Calculated properties

RuCl2(CO)3 on RuAl(100) with Al termination and an Cl precoverage of 3.7 per nm², slab cell with a surface area of 1.07 nm² / rev-vdW-DF2 (remark: the search may have missed a lower arrangement of the layer) / shortest bond from adsorbate Ru to surface Al 2.71 Å / shortest bond from adsorbate O to surface Al 2.18 Å / shortest bond from adsorbate Cl to surface Al 2.32 Å / longest Ru-C bond length within the adsorbate 2.02 Å / longest C-O bond length within the adsorbate 1.18 Å / longest Ru-Cl bond length within the adsorbate 2.53 Å